InSi2 in R-3m, on the lattice of InGa2
functional: DFT-HSE06
density of states N(E) averaged over approximately EF ± 0.2 eV: 0.372 states/eV per atom
average vF: 8.782 10⁵ m/s